Calculated properties

Calculations on a C atom (bonded to 3 H and N; C-N 1.45 Å; one of 6 alike) of intact adsorbed Hf(NMe2)4 on AlN(0001), with three F for every four top Al atoms (coverage 1.00 per nm²) with r2SCAN+rVV10 (remark: the slab has an unscreened polarization field; partly dissociated, with a bond stretched by over 18%; a bond of the surface opens) yield a C-H bond length (min) of 1.09 Å, a longest C–H bond of 1.10 Å and a height h above the top non-H atom of the adsorbate-free slab of 3.9 Å.